Calculated properties

crystal	symmetry	system	functional	remark	result
Mo2Re2S3Te5	P3m1	at 1.5 GPa	r²SCAN+rVV10	-	density of states within about 0.4 eV of the Fermi energy 0.372 states/eV per atom; spin polarization near the Fermi level 24.15 %; highest spin moment of any atom 0.681 μB
Ni3Se2	Cmcm	-	WC	-	density of states within about 0.2 eV of the Fermi energy 0.785 states/eV per atom
C$_{14}$H$_{10}$In$_{2}$Cl$_{4}$O$_{4}$	P$\bar{1}$, No. 2	-	rVV10	doubtful: it relaxed to a cell whose proportions differ from the given one's by over 8%	formation energy -0.5 eV atom⁻¹
NbCoSi	P$\bar{6}$2m, No. 189	-	SevenNet-0 (machine-learned potential)	doubtful: it relaxed to a cell whose proportions differ from the given one's by over 8%	minimum optical phonon frequency ω$_{min}$ at the Γ point (imaginary modes negative) 98.97 cm⁻¹